Simulation summary

r²SCAN+U predicts that Mn7SiO16 in P2/c has a density of 5.17 g/cm3 and a decomposition energy (negative if stable) of 47 meV atom⁻¹.
r²SCAN+rVV10 gives Pb5I2F8 in R3m a density of 8.03 g/cm3, a decomposition energy (negative if stable) of 46 meV atom⁻¹ and a cohesive energy (E_coh) of 3.89 eV atom⁻¹.
HSE06 gives potassium tantalum selenide (KTaSe3) in C222_1 a density of 5.28 g/cm3.
r²SCAN+rVV10 gives the Na-Al-Sn-Bi compound Na3Al2Sn2Bi in Cmcm a density of 4.44 g/cm3, a decomposition energy (negative if stable) of 73 meV atom⁻¹, a cohesive energy (E_coh) of 2.73 eV atom⁻¹ and an electronic DOS g(EF) of 0.189 per eV per atom.
r²SCAN gives potassium manganese chloride (KMn2Cl6) in Pc a density of 2.69 g/cm3, a decomposition energy (negative if stable) of 52 meV atom⁻¹, a cohesive energy (E_coh) of 3.29 eV atom⁻¹ and an electronic DOS g(EF) of 0.14 per eV per atom.
r²SCAN gives NaPd3SiP in Imm2 a density of 6.86 g/cm3, a cohesive energy (E_coh) of 4.16 eV atom⁻¹ and an electronic DOS g(EF) of 0.27 per eV per atom.
r²SCAN predicts that strontium gold fluoride (SrAuF) in P4/nmm has a density of 8.09 g/cm3 and a cohesive energy (E_coh) of 4.46 eV atom⁻¹.
r²SCAN predicts that BaTe2O7 in Imma has a density of 5.76 g/cm3, a decomposition energy (negative if stable) of 61 meV atom⁻¹ and a cohesive energy (E_coh) of 4.13 eV atom⁻¹.
PBE predicts that the Pd-In compound Pd2In in Pnma has a density of 10.65 g/cm3, a decomposition energy (negative if stable) of -8 meV atom⁻¹, a cohesive energy (E_coh) of 3.75 eV atom⁻¹ and an electronic DOS g(EF) of 0.43 per eV per atom.
r²SCAN+U+rVV10 predicts that cesium copper vanadium chloride (Cs2CuVCl6) in P-3m1 has a density of 3.78 g/cm3 and a decomposition energy (negative if stable) of -17 meV atom⁻¹.
r²SCAN gives tantalum beryllium arsenide (TaBeAs) in Pnma a density of 10.52 g/cm3, a decomposition energy (negative if stable) of 354 meV atom⁻¹, a cohesive energy (E_coh) of 4.98 eV atom⁻¹ and an electronic DOS g(EF) of 0.17 per eV per atom.
r²SCAN gives LiLuO2 in I41/amd a density of 7.50 g/cm3, a decomposition energy (negative if stable) of 7 meV atom⁻¹ and a cohesive energy (E_coh) of 6.07 eV atom⁻¹.
r²SCAN predicts that nickel zinc antimonide (NiZnSb2) in P-3m1 has a density of 7.76 g/cm3, a decomposition energy (negative if stable) of 67 meV atom⁻¹, a cohesive energy (E_coh) of 2.93 eV atom⁻¹ and an electronic DOS g(EF) of 0.38 per eV per atom.
r²SCAN+rVV10 gives K2Na2O(O2) in Immm a density of 2.34 g/cm3 and a cohesive energy (E_coh) of 3.00 eV atom⁻¹.
r²SCAN gives the Y-Pt-Ga compound YPt3Ga2 in P6mm a density of 12.72 g/cm3, a cohesive energy (E_coh) of 5.45 eV atom⁻¹ and an electronic DOS g(EF) of 0.34 per eV per atom.
r²SCAN gives lithium aluminum phosphide (Li3AlP2) in Ibam a density of 1.84 g/cm3, a decomposition energy (negative if stable) of -79 meV atom⁻¹ and a cohesive energy (E_coh) of 3.38 eV atom⁻¹. In the lab, Li3AlP2 (orthorhombic CaF2 superstructure, Ibca) shows a density of 1.9 g/cm³ (pycnometry).
r²SCAN gives KLi2LaBi2 in P-3m1 a density of 5.49 g/cm3 and a cohesive energy (E_coh) of 2.94 eV atom⁻¹.
r²SCAN gives yttrium manganese silicide (YMnSi) in Pnma a density of 4.96 g/cm3, a cohesive energy (E_coh) of 4.66 eV atom⁻¹ and an electronic DOS g(EF) of 0.80 per eV per atom.
r²SCAN+rVV10 gives AuSbTe in P6_3mc (without spin polarization) a density of 9.68 g/cm3, a cohesive energy (E_coh) of 3.07 eV atom⁻¹ and an electronic DOS g(EF) of 0.43 per eV per atom.
r²SCAN predicts that ThFeAsN in P4/nmm has a density of 8.63 g/cm3, a decomposition energy (negative if stable) of -109 meV atom⁻¹ and a cohesive energy (E_coh) of 5.82 eV atom⁻¹.
PBE gives potassium palladium hydride (K2PdH2) in Immm a density of 3.27 g/cm3, a decomposition energy (negative if stable) of 237 meV atom⁻¹, a cohesive energy (E_coh) of 2.02 eV atom⁻¹ and an electronic DOS g(EF) of 0.22 per eV per atom.
PBE gives CsGaSe2 in I-42d a density of 4.43 g/cm3 and a cohesive energy (E_coh) of 3.08 eV atom⁻¹.
r²SCAN+rVV10 predicts that NaNi2GeO6 in Cmcm has a density of 4.44 g/cm3, a decomposition energy (negative if stable) of 32 meV atom⁻¹, a cohesive energy (E_coh) of 4.65 eV atom⁻¹ and an electronic DOS g(EF) of 0.27 per eV per atom.
r²SCAN gives SrSc2O4 in Pnma a density of 4.60 g/cm3, a decomposition energy (negative if stable) of -42 meV atom⁻¹ and a cohesive energy (E_coh) of 6.68 eV atom⁻¹. Measurements on it find a density of 4.59 g/cm³.